Relaxed structures from a DFT study of Ru substituting for Al at the coincidence interface of Al-terminated θ-CuAl2(001) with Ti(0001)

They can include metastable forms and reference structures, such as a clean host or a free molecule. Learned potentials proposed many of the starting structures, and made any amorphous part.

A periodic cell (Al59Cu30RuTi60, net moment 1.2 μB), relaxed in r2SCAN with the first 33 atoms held:
150
Lattice="6.0007 6.0007 0 -12.0015 6.0007 0 -1.7239 -0.3663 21.6312" pbc="T T T"
Cu -4.832 5.656 0.276
Al -7.832 8.625 0.277
Al -4.163 10.399 0.41
Al -1.536 2.36 0.466
Ti 0.922 6.165 18.392
Ti -7.492 8.605 18.368
Ti -3.84 4.972 18.502
Ti -0.301 1.353 18.566
Ti -6.139 2.636 18.611
Ti 3.599 5.186 18.623
Ti -8.747 3.722 18.656
Ti -0.957 4.064 18.813
Ti -9.323 6.45 18.86
Ti -4.796 7.582 18.874
Ti 1.766 3.114 19.14
Ti -6.548 5.341 19.232
Ti -2.065 6.854 19.246
Ti -3.009 1.9 19.301
Ti -5.499 10.45 19.293
Cu -2.578 4.207 20.701
Cu 0.561 7.338 20.675
Cu -8.02 9.751 20.707
Al -4.906 3.702 20.839
Cu -11.01 6.674 20.825
Al 1.985 5.353 20.946
Al -6.831 7.6 20.859
Al -1.377 0.163 21.082
Al -0.518 2.738 21.098
Al -9.131 5.097 21.092
Al -7.426 2.849 21.201
Al -4.099 6.186 21.247
Cu -3.94 8.69 21.194
Al -0.828 5.589 21.53
Cu -3.807 7.799 1.306
Cu -6.864 10.855 1.306
Cu -0.993 4.82 1.393
Cu 2.075 7.713 1.39
Cu -10.005 7.785 1.389
Cu -6.716 4.515 1.486
Al -7.877 6.674 2.375
Al -5.959 8.685 2.444
Al 0.067 2.77 2.647
Al -2.978 3.784 2.588
Al 3.05 3.832 2.581
Al -1.926 6.794 2.601
Al 4.141 6.762 2.646
Al -2.816 9.735 2.599
Al -10.804 5.707 2.663
Al 1.09 5.719 2.653
Al -4.876 5.767 2.724
Al 0.055 8.603 2.709
Cu -6.856 10.729 3.724
Cu -3.888 1.74 3.786
Cu -6.913 4.774 3.848
Cu -0.94 4.768 3.787
Cu -9.878 7.751 3.77
Cu -3.941 7.82 3.765
Al -3.014 5.741 4.94
Al -7.873 8.739 4.938
Al 0.05 0.796 4.969
Al -1.86 2.706 4.95
Al -4.858 3.798 4.99
Al 1.136 3.834 4.98
Al 3.079 5.668 4.964
Al -8.93 5.754 5.009
Al 0.033 6.817 4.988
Al -6.002 6.868 4.987
Al -1.884 8.734 5.021
Al -4.839 9.834 4.972
Cu -3.901 1.708 6.153
Cu -6.909 4.776 6.243
Cu -0.953 4.785 6.178
Cu -9.94 7.786 6.179
Cu -3.948 7.825 6.192
Cu -6.84 10.749 6.154
Al -0.144 2.651 7.211
Al -1.908 6.909 7.208
Al -5.89 2.693 7.34
Al 3.236 3.739 7.33
Al -3.095 3.826 7.257
Al 1.213 5.545 7.314
Al -4.943 5.849 7.327
Al -10.864 5.789 7.425
Al 4.022 6.546 7.43
Al -7.854 6.866 7.368
Al -5.915 8.779 7.444
Al -2.899 9.828 7.453
Cu -3.808 1.622 8.542
Cu -1.244 4.993 8.546
Cu -10.008 7.95 8.624
Cu -6.798 4.689 8.714
Cu -3.873 7.809 8.722
Cu -6.78 10.814 8.748
Al -0.339 1.183 9.508
Ru 2.648 4.944 9.526
Al -1.495 8.246 9.553
Al 0.454 3.699 9.741
Al -3.652 5.518 9.669
Al -8.838 5.924 9.73
Al -4.638 10 9.684
Al -2.275 3.169 9.789
Al 0.493 6.384 9.77
Al -6.018 6.848 9.831
Al -7.911 8.83 9.831
Al -5.038 3.152 9.979
Ti 2.838 6.92 11.187
Ti -1.579 5.519 11.32
Ti -10.29 7.893 11.387
Ti -7.033 4.342 11.514
Ti -6.65 11.527 11.532
Ti -3.206 8.135 11.573
Ti -5.878 8.879 11.839
Ti -0.896 2.47 12.05
Ti 1.049 4.926 11.996
Ti -7.777 7.04 11.952
Ti -3.566 3.865 12.097
Ti -0.023 7.626 12.146
Ti -9.777 4.925 12.161
Ti -8.494 9.73 12.304
Ti -4.84 6.13 12.363
Ti 3.796 5.739 13.945
Ti -2.11 6.966 13.917
Ti -3.208 2.181 14.005
Ti -1.021 4.476 13.991
Ti 1.457 3.316 14.096
Ti -5.651 3.413 14.065
Ti -9.437 6.878 14.068
Ti -5.736 10.572 14.088
Ti -8.372 3.619 14.188
Ti -6.87 5.781 14.159
Ti -4.536 8.111 14.16
Ti 1.152 6.025 14.446
Ti -0.064 1.186 14.45
Ti -7.222 8.393 14.501
Ti -3.602 4.865 14.697
Ti -0.313 7.551 16.041
Ti -8.696 9.949 16.113
Ti -9.847 5.048 16.215
Ti -1.483 2.737 16.325
Ti -5.104 6.34 16.368
Ti -3.027 0.597 16.483
Ti -6.692 4.168 16.57
Ti 0.704 4.207 16.627
Ti -1.753 5.413 16.629
Ti -7.732 6.613 16.64
Ti -10.232 7.717 16.619
Ti -5.421 8.994 16.641
Ti -4.172 2.991 16.691
Ti -12.513 5.419 16.664
Ti -2.922 7.886 16.677

A periodic cell (Al59Cu30RuTi60, net moment 0.3 μB), relaxed in r2SCAN with the first 33 atoms held:
150
Lattice="6.0007 6.0007 0 -12.0015 6.0007 0 -1.7239 -0.3663 21.6312" pbc="T T T"
Cu -4.832 5.656 0.276
Al -7.832 8.625 0.277
Al -4.163 10.399 0.41
Al -1.536 2.36 0.466
Ti 0.922 6.165 18.392
Ti -7.492 8.605 18.368
Ti -3.84 4.972 18.502
Ti -0.301 1.353 18.566
Ti -6.139 2.636 18.611
Ti 3.599 5.186 18.623
Ti -8.747 3.722 18.656
Ti -0.957 4.064 18.813
Ti -9.323 6.45 18.86
Ti -4.796 7.582 18.874
Ti 1.766 3.114 19.14
Ti -6.548 5.341 19.232
Ti -2.065 6.854 19.246
Ti -3.009 1.9 19.301
Ti -5.499 10.45 19.293
Cu -2.578 4.207 20.701
Cu 0.561 7.338 20.675
Cu -8.02 9.751 20.707
Al -4.906 3.702 20.839
Cu -11.01 6.674 20.825
Al 1.985 5.353 20.946
Al -6.831 7.6 20.859
Al -1.377 0.163 21.082
Al -0.518 2.738 21.098
Al -9.131 5.097 21.092
Al -7.426 2.849 21.201
Al -4.099 6.186 21.247
Cu -3.94 8.69 21.194
Al -0.828 5.589 21.53
Cu -3.779 7.768 1.311
Cu -6.814 10.797 1.326
Cu -0.881 4.741 1.391
Cu 2.176 7.597 1.391
Cu -9.962 7.73 1.408
Cu -6.686 4.486 1.479
Al -7.82 6.637 2.399
Al -5.901 8.621 2.464
Al 0.132 2.696 2.648
Al -2.905 3.716 2.587
Al 3.135 3.723 2.636
Al 1.185 5.638 2.648
Al -1.861 6.737 2.553
Al -2.763 9.689 2.593
Al -10.758 5.637 2.697
Al -4.795 5.699 2.722
Al 4.23 6.697 2.655
Al 0.135 8.55 2.68
Cu -6.838 4.717 3.84
Cu -0.867 4.715 3.759
Cu -9.805 7.655 3.81
Cu 2.189 7.681 3.775
Cu -3.849 7.756 3.77
Cu -6.794 10.639 3.763
Al -1.755 2.631 4.936
Al 3.127 5.583 4.932
Al 0.139 0.681 5.005
Al -4.771 3.744 4.979
Al 1.218 3.741 4.964
Al -8.845 5.644 5.041
Al -2.909 5.69 4.953
Al -5.87 6.775 5.009
Al 0.128 6.764 4.96
Al -7.774 8.618 5.001
Al -1.769 8.664 5.009
Al -4.775 9.743 5.003
Cu -0.859 4.722 6.11
Cu -3.794 1.685 6.152
Cu -6.8 4.699 6.234
Cu -9.828 7.664 6.223
Cu -3.782 7.748 6.193
Cu -6.807 10.619 6.218
Al -1.76 0.639 7.168
Al 0.055 2.684 7.24
Al -2.965 3.842 7.246
Al 1.273 5.586 7.246
Al -1.74 6.796 7.304
Al -5.763 2.648 7.35
Al 3.135 3.69 7.374
Al -10.791 5.575 7.439
Al -4.859 5.846 7.366
Al -7.7 6.774 7.419
Al -5.761 8.66 7.446
Al -2.733 9.718 7.466
Cu -0.884 4.819 8.486
Cu -3.576 1.582 8.563
Cu -10.075 7.639 8.618
Cu -6.599 4.639 8.735
Cu -3.631 7.667 8.714
Cu -6.785 10.628 8.795
Al -0.677 1.23 9.504
Ru -6.138 7.24 9.621
Al -1.474 8.383 9.644
Al 0.807 3.579 9.726
Al 3.054 5.295 9.725
Al -8.632 5.815 9.731
Al 0.541 6.45 9.707
Al -4.557 9.838 9.652
Al -2.326 3.4 9.83
Al -8.182 8.655 9.821
Al -4.959 3.049 9.991
Al -4.302 5.602 9.984
Ti -1.713 5.732 11.122
Ti -10.435 7.547 11.391
Ti -3.294 1.287 11.462
Ti -6.825 4.471 11.499
Ti -3.358 8.094 11.516
Ti -12.603 5.679 11.63
Ti -6.038 8.967 11.71
Ti 0.993 5.005 11.949
Ti -7.833 7.026 11.965
Ti -0.899 2.609 12.059
Ti -3.59 4.027 12.123
Ti -9.685 4.821 12.147
Ti -0.084 7.631 12.115
Ti -8.633 9.693 12.331
Ti -4.971 6.267 12.511
Ti -2.17 7.016 13.881
Ti -5.647 3.447 14.05
Ti -1.041 4.605 13.952
Ti 3.766 5.747 13.962
Ti -9.51 6.876 14.041
Ti -3.176 2.287 14.12
Ti 1.373 3.351 14.109
Ti -5.755 10.609 14.061
Ti -6.943 5.786 14.208
Ti -4.557 8.215 14.165
Ti -8.356 3.627 14.279
Ti -0.134 1.225 14.446
Ti 1.168 6.093 14.403
Ti -7.252 8.394 14.47
Ti -3.621 4.926 14.746
Ti -0.334 7.582 16.015
Ti -8.717 9.957 16.096
Ti -9.871 5.066 16.243
Ti -1.482 2.782 16.345
Ti -5.14 6.381 16.355
Ti -3.034 0.616 16.499
Ti -6.688 4.188 16.593
Ti 0.701 4.248 16.615
Ti -1.749 5.444 16.646
Ti -7.763 6.63 16.648
Ti -10.263 7.737 16.611
Ti -5.445 9.017 16.641
Ti -4.179 3.012 16.706
Ti -12.532 5.435 16.652
Ti -2.941 7.889 16.685

A periodic cell (Al59Cu30RuTi60, net moment 0.2 μB), relaxed in r2SCAN with the first 33 atoms held:
150
Lattice="6.0007 6.0007 0 -12.0015 6.0007 0 -1.7239 -0.3663 21.6312" pbc="T T T"
Cu -4.832 5.656 0.276
Al -7.832 8.625 0.277
Al -4.163 10.399 0.41
Al -1.536 2.36 0.466
Ti 0.922 6.165 18.392
Ti -7.492 8.605 18.368
Ti -3.84 4.972 18.502
Ti -0.301 1.353 18.566
Ti -6.139 2.636 18.611
Ti 3.599 5.186 18.623
Ti -8.747 3.722 18.656
Ti -0.957 4.064 18.813
Ti -9.323 6.45 18.86
Ti -4.796 7.582 18.874
Ti 1.766 3.114 19.14
Ti -6.548 5.341 19.232
Ti -2.065 6.854 19.246
Ti -3.009 1.9 19.301
Ti -5.499 10.45 19.293
Cu -2.578 4.207 20.701
Cu 0.561 7.338 20.675
Cu -8.02 9.751 20.707
Al -4.906 3.702 20.839
Cu -11.01 6.674 20.825
Al 1.985 5.353 20.946
Al -6.831 7.6 20.859
Al -1.377 0.163 21.082
Al -0.518 2.738 21.098
Al -9.131 5.097 21.092
Al -7.426 2.849 21.201
Al -4.099 6.186 21.247
Cu -3.94 8.69 21.194
Al -0.828 5.589 21.53
Cu -3.815 7.805 1.303
Cu -6.866 10.852 1.297
Cu -0.985 4.814 1.389
Cu 2.053 7.741 1.384
Cu -10.012 7.78 1.387
Cu -6.72 4.511 1.487
Al -7.883 6.671 2.366
Al -5.968 8.681 2.442
Al 0.053 2.763 2.642
Al -2.991 3.801 2.578
Al 3.035 3.83 2.562
Al 1.089 5.732 2.647
Al -1.94 6.788 2.577
Al 4.126 6.761 2.624
Al -2.825 9.74 2.602
Al -10.812 5.702 2.655
Al -4.888 5.777 2.721
Al 0.042 8.596 2.721
Cu -6.875 10.726 3.709
Cu -3.886 1.759 3.785
Cu -6.921 4.78 3.848
Cu -0.943 4.777 3.775
Cu -9.883 7.75 3.763
Cu -3.946 7.826 3.76
Al 0.056 0.8 4.945
Al -1.852 2.727 4.95
Al -3.027 5.738 4.916
Al 3.041 5.671 4.931
Al -7.875 8.732 4.933
Al -4.863 3.802 4.993
Al 1.13 3.847 4.968
Al -8.934 5.74 5.005
Al 0.054 6.823 4.998
Al -5.997 6.858 5.001
Al -1.876 8.739 5.012
Al -4.854 9.836 4.958
Cu -6.871 10.741 6.129
Cu -3.884 1.731 6.17
Cu -0.958 4.801 6.156
Cu -9.92 7.775 6.162
Cu -3.951 7.835 6.178
Cu -6.901 4.765 6.25
Al -1.777 0.772 7.136
Al -1.903 6.913 7.131
Al 0.015 2.789 7.247
Al 3.107 3.77 7.303
Al -3.039 3.877 7.289
Al -4.931 5.838 7.343
Al -5.851 2.694 7.36
Al -10.861 5.755 7.397
Al -7.865 6.83 7.372
Al -5.945 8.748 7.404
Al 1.112 5.714 7.453
Al -2.855 9.786 7.518
Cu -3.569 1.677 8.55
Cu -1.151 5.076 8.558
Cu -10.02 7.844 8.618
Cu -6.873 10.796 8.624
Cu -6.772 4.642 8.737
Cu -3.864 7.82 8.677
Al -0.53 1.211 9.482
Al -1.351 7.9 9.559
Al 0.567 3.723 9.748
Al 2.987 5.253 9.665
Al -3.552 5.617 9.711
Al -8.879 5.776 9.681
Al -4.787 9.958 9.677
Al -2.225 3.3 9.833
Al -5.969 6.83 9.822
Al -7.926 8.725 9.779
Al -4.977 3.113 9.946
Ru 0.713 6.335 9.978
Ti -1.429 5.512 11.317
Ti -3.198 1.281 11.419
Ti -10.346 7.699 11.366
Ti -7.047 4.253 11.473
Ti -3.224 8.147 11.469
Ti -6.676 11.554 11.535
Ti -7.821 6.927 11.887
Ti -5.951 8.833 11.887
Ti 1.248 4.927 11.976
Ti -0.843 2.55 12.08
Ti -3.559 3.941 12.12
Ti -9.818 4.867 12.146
Ti 0.055 7.67 12.098
Ti -4.846 6.164 12.367
Ti -8.471 9.586 12.363
Ti -2.083 7.009 13.873
Ti -0.983 4.536 13.993
Ti 3.771 5.72 13.966
Ti -3.155 2.259 14.114
Ti 1.457 3.319 14.123
Ti -5.624 3.436 14.072
Ti -6.858 5.78 14.145
Ti -9.443 6.861 14.053
Ti -5.756 10.568 14.084
Ti -8.342 3.642 14.17
Ti -4.495 8.137 14.163
Ti -0.089 1.185 14.434
Ti 1.16 6.088 14.418
Ti -7.192 8.352 14.518
Ti -3.584 4.926 14.712
Ti -0.298 7.562 16.032
Ti -8.674 9.937 16.107
Ti -9.846 5.041 16.206
Ti -1.45 2.76 16.331
Ti -5.111 6.355 16.367
Ti -3.017 0.604 16.501
Ti -6.687 4.172 16.572
Ti 0.73 4.233 16.625
Ti -1.736 5.43 16.636
Ti -7.738 6.604 16.637
Ti -10.235 7.716 16.614
Ti -5.415 9 16.65
Ti -4.157 3.013 16.7
Ti -12.508 5.421 16.669
Ti -2.915 7.902 16.674

A periodic cell (Al59Cu30RuTi60, net moment 0.7 μB), relaxed in r2SCAN with the first 33 atoms held:
150
Lattice="6.0007 6.0007 0 -12.0015 6.0007 0 -1.7239 -0.3663 21.6312" pbc="T T T"
Cu -4.832 5.656 0.276
Al -7.832 8.625 0.277
Al -4.163 10.399 0.41
Al -1.536 2.36 0.466
Ti 0.922 6.165 18.392
Ti -7.492 8.605 18.368
Ti -3.84 4.972 18.502
Ti -0.301 1.353 18.566
Ti -6.139 2.636 18.611
Ti 3.599 5.186 18.623
Ti -8.747 3.722 18.656
Ti -0.957 4.064 18.813
Ti -9.323 6.45 18.86
Ti -4.796 7.582 18.874
Ti 1.766 3.114 19.14
Ti -6.548 5.341 19.232
Ti -2.065 6.854 19.246
Ti -3.009 1.9 19.301
Ti -5.499 10.45 19.293
Cu -2.578 4.207 20.701
Cu 0.561 7.338 20.675
Cu -8.02 9.751 20.707
Al -4.906 3.702 20.839
Cu -11.01 6.674 20.825
Al 1.985 5.353 20.946
Al -6.831 7.6 20.859
Al -1.377 0.163 21.082
Al -0.518 2.738 21.098
Al -9.131 5.097 21.092
Al -7.426 2.849 21.201
Al -4.099 6.186 21.247
Cu -3.94 8.69 21.194
Al -0.828 5.589 21.53
Cu -3.834 7.8 1.328
Cu -6.905 10.834 1.304
Cu -1.07 4.838 1.392
Cu -10.043 7.749 1.38
Cu 2.021 7.737 1.384
Cu -6.747 4.511 1.497
Al -7.917 6.673 2.401
Al -5.988 8.675 2.458
Al 0.022 2.767 2.63
Al -3.047 3.791 2.586
Al 2.974 3.81 2.552
Al 1.029 5.726 2.646
Al -1.977 6.802 2.638
Al 4.089 6.752 2.628
Al -2.854 9.721 2.637
Al -10.863 5.665 2.664
Al -4.932 5.789 2.74
Al 0.007 8.601 2.736
Cu -6.935 10.692 3.714
Cu -1.008 4.76 3.784
Cu -9.942 7.719 3.755
Cu 2.067 7.742 3.789
Cu -3.989 7.822 3.817
Cu -6.961 4.766 3.871
Al -0.014 0.751 4.934
Al -1.887 2.684 4.949
Al 2.995 5.645 4.925
Al -7.935 8.691 4.919
Al -4.901 3.805 5.011
Al 1.073 3.802 4.959
Al -8.996 5.693 5.016
Al -3.065 5.776 5.003
Al -0.034 6.823 4.98
Al -6.023 6.857 5.028
Al -4.938 9.796 5.027
Al -1.961 8.743 5.112
Cu -9.976 7.737 6.147
Cu -6.975 10.685 6.147
Cu -3.933 1.703 6.163
Cu -1.017 4.777 6.156
Cu -6.963 4.75 6.281
Cu -3.982 7.857 6.3
Al -1.871 0.708 7.229
Al -5.934 2.62 7.338
Al -0.047 2.72 7.262
Al 3.035 3.7 7.334
Al -3.09 3.804 7.292
Al 1.109 5.589 7.263
Al -10.987 5.687 7.265
Al -4.94 5.846 7.325
Al -7.801 6.916 7.304
Al -2.006 6.85 7.361
Al -2.975 9.863 7.677
Al -5.787 8.897 7.757
Cu -3.761 1.563 8.542
Cu -1.1 4.889 8.555
Cu -10.014 7.627 8.585
Cu -6.704 4.602 8.703
Cu -7.071 10.734 8.691
Cu -3.88 7.924 9.066
Al -0.286 1.018 9.468
Al -3.569 5.487 9.595
Al -1.426 8.255 9.605
Al 2.883 5.223 9.717
Al -8.062 8.626 9.745
Ru -4.669 10.784 9.652
Al -2.205 3.106 9.795
Al 0.634 3.575 9.753
Al -8.557 5.905 9.8
Al 0.51 6.394 9.78
Al -6.022 6.757 9.762
Al -4.969 3.141 9.962
Ti -5.735 9.166 11.207
Ti -1.541 5.52 11.348
Ti -10.292 7.646 11.392
Ti -3.337 1.25 11.473
Ti -6.876 4.47 11.539
Ti -12.718 5.736 11.691
Ti -3.026 8.428 11.703
Ti 1.175 4.899 11.966
Ti -7.505 7.178 12.007
Ti -0.853 2.523 12.092
Ti -3.533 3.936 12.072
Ti -9.678 5 12.129
Ti -0.065 7.596 12.135
Ti -4.722 6.255 12.206
Ti -8.382 9.695 12.316
Ti -2.121 7.006 13.939
Ti -5.607 3.414 14.017
Ti -0.958 4.529 13.99
Ti 3.809 5.752 14.019
Ti -4.57 8.195 13.986
Ti -5.737 10.58 14.016
Ti -3.149 2.261 14.124
Ti 1.518 3.332 14.091
Ti -9.336 6.891 14.057
Ti -8.333 3.661 14.249
Ti -6.751 5.799 14.162
Ti 1.18 6.077 14.395
Ti -0.002 1.192 14.459
Ti -7.194 8.391 14.563
Ti -3.575 4.914 14.672
Ti -0.285 7.568 16.023
Ti -8.678 9.95 16.135
Ti -9.85 5.078 16.211
Ti -1.437 2.755 16.322
Ti -5.058 6.38 16.36
Ti -3.018 0.615 16.518
Ti -6.647 4.177 16.556
Ti 0.729 4.235 16.608
Ti -1.732 5.428 16.632
Ti -10.205 7.726 16.614
Ti -5.386 9.008 16.603
Ti -4.142 3.02 16.687
Ti -12.506 5.418 16.657
Ti -7.71 6.597 16.651
Ti -2.891 7.899 16.663

A slab (Al59Cu30RuTi60, net moment 6.6 μB), relaxed in r2SCAN with the first 33 atoms held:
150
Lattice="6.0007 6.0007 0 -12.0015 6.0007 0 0 0 32.61" pbc="T T F"
Ti -7.492 8.605 13.248
Ti 0.922 6.165 13.272
Ti -0.301 1.353 13.446
Ti -3.84 4.972 13.382
Ti 3.599 5.186 13.503
Ti -0.138 8.637 13.491
Ti -2.746 9.723 13.536
Ti -0.957 4.064 13.693
Ti -9.323 6.45 13.74
Ti -4.796 7.582 13.754
Ti 1.766 3.114 14.02
Ti -6.548 5.341 14.112
Ti -2.065 6.854 14.126
Ti -3.009 1.9 14.181
Ti -5.499 10.45 14.173
Cu -2.578 4.207 15.581
Cu 0.561 7.338 15.555
Cu -8.02 9.751 15.587
Al -4.906 3.702 15.719
Cu -11.01 6.674 15.705
Al -6.831 7.6 15.739
Al 1.985 5.353 15.826
Al -0.518 2.738 15.978
Al -9.131 5.097 15.972
Al 4.624 6.164 15.962
Al -4.099 6.186 16.127
Cu -3.94 8.69 16.074
Al -1.425 8.85 16.081
Al -0.828 5.589 16.41
Cu -6.556 5.29 16.787
Al -9.556 8.259 16.788
Al -5.887 10.033 16.922
Al -3.26 1.994 16.977
Ti -2.144 5.581 6.495
Ti -7.031 4.197 6.622
Ti 2.481 6.778 6.648
Ti 1.302 1.797 6.701
Ti 0.712 4.706 6.692
Ti 5.411 5.872 6.678
Ti -7.878 7.081 6.69
Ti -3.02 8.298 6.704
Ti -5.907 8.97 6.737
Ti -3.98 3.596 6.79
Ti -1.337 2.503 7.04
Ti -9.724 4.927 7.023
Ti 3.455 3.72 7.112
Ti -0.158 7.312 7.094
Ti -4.885 6.172 7.164
Ti -5.758 3.296 8.894
Ti -1.032 4.47 8.861
Ti 3.786 5.667 8.86
Ti -6.854 5.789 8.934
Ti -5.668 10.602 8.948
Ti -3.251 2.193 9.021
Ti 1.504 3.339 8.954
Ti -9.427 6.826 8.951
Ti -2.105 6.991 8.964
Ti -4.583 8.093 9
Ti 1.144 6.016 9.183
Ti -2.45 9.673 9.191
Ti -0.108 1.253 9.261
Ti -7.251 8.425 9.253
Ti -3.652 4.851 9.351
Ti 3.295 3.897 11.036
Ti -0.279 7.496 10.977
Ti -1.496 2.713 11.228
Ti -9.885 5.048 11.227
Ti -5.093 6.322 11.202
Ti -6.713 4.163 11.437
Ti 2.923 6.585 11.382
Ti 0.684 4.219 11.472
Ti -1.815 5.378 11.459
Ti -7.737 6.625 11.47
Ti -10.267 7.712 11.486
Ti -5.462 8.984 11.487
Ti -6.547 11.443 11.508
Ti -4.18 3.029 11.554
Ti -2.932 7.878 11.587
Cu 3.388 4.497 17.808
Cu -5.546 7.428 17.823
Cu 0.248 1.406 17.878
Cu -2.713 4.455 17.911
Cu 0.333 7.357 17.909
Cu -2.45 10.135 17.985
Al -9.62 6.309 18.858
Al -7.705 8.321 18.953
Al -4.715 3.42 19.105
Al 1.311 3.448 19.074
Al -3.674 6.425 19.116
Al -4.553 9.349 19.107
Al -6.557 11.333 19.146
Al -1.667 2.405 19.166
Al -0.629 5.349 19.184
Al -6.623 5.408 19.241
Al 2.386 6.407 19.174
Al -1.694 8.23 19.23
Cu 0.381 1.373 20.235
Cu 3.38 4.369 20.214
Cu -8.667 4.423 20.335
Cu -2.675 4.406 20.302
Cu 0.361 7.382 20.314
Cu -5.693 7.451 20.289
Al 4.286 6.456 21.443
Al -3.619 2.368 21.499
Al -0.582 3.443 21.52
Al -6.635 3.477 21.514
Al 1.304 5.311 21.521
Al -10.698 5.375 21.468
Al -4.754 5.405 21.488
Al -7.79 6.534 21.512
Al -1.739 6.481 21.502
Al -6.632 9.456 21.466
Al 2.278 2.468 21.572
Al -3.649 8.379 21.556
Cu 0.272 1.349 22.634
Cu 3.387 4.471 22.638
Cu -8.689 4.446 22.73
Cu -2.73 4.447 22.667
Cu -5.71 7.438 22.719
Cu 0.314 7.461 22.687
Ru 1.084 3.642 23.685
Al -1.692 2.426 23.817
Al -4.771 3.512 23.84
Al -0.623 5.372 23.817
Al 2.317 6.427 23.829
Al -9.686 6.534 23.833
Al -7.795 8.428 23.829
Al -6.619 11.355 23.836
Al -6.672 5.424 23.93
Al -3.641 6.495 23.861
Al -1.728 8.384 23.879
Al -4.722 9.464 23.922
Cu 0.235 1.396 25.082
Cu -2.698 4.44 25.105
Cu 3.338 4.502 25.092
Cu 0.317 7.438 25.133
Cu -8.701 4.445 25.21
Cu -5.705 7.447 25.205
Al 2.182 2.551 25.895
Al -0.587 3.501 26.034
Al 1.236 5.308 26.042
Al -3.684 2.447 26.137
Al -6.592 3.514 26.123
Al -4.754 5.353 26.116
Al 4.14 6.598 26.053
Al -7.947 6.692 26.058
Al -3.496 8.233 26.099
Al -6.642 9.542 26.102
Al -4.798 11.381 26.098
Al -1.635 6.377 26.171

A slab (Al59Cu30RuTi60, net moment 6.4 μB), relaxed in r2SCAN with the first 33 atoms held:
150
Lattice="6.0007 6.0007 0 -12.0015 6.0007 0 0 0 32.61" pbc="T T F"
Ti -7.492 8.605 13.248
Ti 0.922 6.165 13.272
Ti -0.301 1.353 13.446
Ti -3.84 4.972 13.382
Ti 3.599 5.186 13.503
Ti -0.138 8.637 13.491
Ti -2.746 9.723 13.536
Ti -0.957 4.064 13.693
Ti -9.323 6.45 13.74
Ti -4.796 7.582 13.754
Ti 1.766 3.114 14.02
Ti -6.548 5.341 14.112
Ti -2.065 6.854 14.126
Ti -3.009 1.9 14.181
Ti -5.499 10.45 14.173
Cu -2.578 4.207 15.581
Cu 0.561 7.338 15.555
Cu -8.02 9.751 15.587
Al -4.906 3.702 15.719
Cu -11.01 6.674 15.705
Al -6.831 7.6 15.739
Al 1.985 5.353 15.826
Al -0.518 2.738 15.978
Al -9.131 5.097 15.972
Al 4.624 6.164 15.962
Al -4.099 6.186 16.127
Cu -3.94 8.69 16.074
Al -1.425 8.85 16.081
Al -0.828 5.589 16.41
Cu -6.556 5.29 16.787
Al -9.556 8.259 16.788
Al -5.887 10.033 16.922
Al -3.26 1.994 16.977
Ti -2.147 5.582 6.498
Ti -7.035 4.197 6.625
Ti 2.478 6.782 6.648
Ti 1.299 1.803 6.702
Ti 0.709 4.711 6.695
Ti 5.412 5.877 6.683
Ti -7.882 7.081 6.691
Ti -3.024 8.3 6.705
Ti -5.912 8.975 6.738
Ti -3.986 3.598 6.79
Ti -1.34 2.507 7.039
Ti -9.73 4.929 7.023
Ti 3.451 3.721 7.11
Ti -0.162 7.314 7.094
Ti -4.889 6.176 7.161
Ti -5.761 3.297 8.896
Ti -1.034 4.472 8.864
Ti 3.782 5.668 8.858
Ti -6.856 5.792 8.934
Ti -9.431 6.829 8.95
Ti -3.252 2.196 9.021
Ti 1.502 3.342 8.955
Ti -2.107 6.994 8.965
Ti -4.587 8.094 8.999
Ti -5.67 10.605 8.951
Ti 1.141 6.02 9.186
Ti -2.454 9.676 9.191
Ti -0.114 1.258 9.264
Ti -3.655 4.855 9.349
Ti -7.255 8.428 9.253
Ti 3.294 3.899 11.037
Ti -0.283 7.498 10.978
Ti -1.499 2.716 11.232
Ti -9.887 5.051 11.23
Ti -5.095 6.324 11.202
Ti -6.714 4.166 11.436
Ti 2.922 6.587 11.381
Ti 0.682 4.221 11.471
Ti -1.817 5.381 11.461
Ti -7.739 6.627 11.469
Ti -10.268 7.714 11.486
Ti -5.462 8.986 11.488
Ti -6.549 11.444 11.509
Ti -4.183 3.032 11.551
Ti -2.935 7.879 11.588
Cu 3.414 4.475 17.838
Cu -5.542 7.423 17.818
Cu 0.274 1.399 17.907
Cu -2.679 4.427 17.901
Cu 0.348 7.356 17.901
Cu -2.436 10.136 17.976
Al -9.611 6.299 18.868
Al -7.694 8.307 18.987
Al -4.686 3.405 19.102
Al 1.333 3.436 19.105
Al -3.657 6.396 19.088
Al -4.537 9.353 19.089
Al -1.647 2.382 19.156
Al -6.584 5.376 19.222
Al -0.616 5.353 19.16
Al 2.41 6.394 19.164
Al -1.667 8.229 19.218
Al -6.537 11.334 19.191
Cu 0.395 1.38 20.298
Cu -8.643 4.408 20.32
Cu -2.651 4.394 20.282
Cu 3.396 4.372 20.277
Cu -5.651 7.436 20.259
Cu 0.393 7.377 20.307
Al -3.561 2.332 21.466
Al -6.6 3.423 21.508
Al -0.577 3.442 21.501
Al 1.325 5.327 21.512
Al -10.669 5.362 21.492
Al -4.708 5.357 21.466
Al 4.34 6.427 21.526
Al -7.721 6.491 21.47
Al -1.669 6.459 21.491
Al -9.613 8.386 21.513
Al -3.569 8.352 21.502
Al -6.596 9.448 21.483
Cu 0.364 1.39 22.731
Cu -8.636 4.412 22.703
Cu -2.633 4.433 22.652
Cu 3.367 4.407 22.73
Cu -5.618 7.418 22.652
Cu 0.38 7.392 22.704
Al -4.665 3.456 23.73
Al -6.582 5.391 23.743
Al -1.722 2.367 23.828
Al -0.547 5.35 23.815
Al -3.45 6.602 23.776
Al -7.669 8.336 23.841
Al -4.688 9.495 23.805
Al -9.596 6.433 23.891
Al 2.39 6.437 23.892
Al 1.345 3.385 23.962
Al 5.359 5.364 23.964
Al -1.443 8.595 24.119
Cu -2.672 4.497 25.059
Cu -5.548 7.392 25.067
Cu 0.365 1.365 25.246
Cu -8.596 4.464 25.21
Cu 0.421 7.429 25.206
Cu 3.337 4.398 25.257
Ru -5.863 4.164 25.75
Al 1.147 5.245 26.112
Al -1.631 6.495 26.108
Al 4.058 6.712 26.089
Al -9.321 8.089 26.107
Al -3.545 8.419 26.112
Al -4.78 11.179 26.118
Al -0.73 3.413 26.163
Al -6.629 9.317 26.185
Al -3.768 2.67 26.305
Al -7.343 6.267 26.331
Al -4.244 5.812 26.47
